Calculated properties

| Compound | Space group | System | Functional | Calculated E_g^dir [eV] |
|---|---|---|---|---|
| In2PAs | Pmn21 | - | DFT-PBE | 0.256 |
| CsKHfF6 | P3m1 | on the lattice of CsRbHfF6 | HSE06@PBE | 9.418 |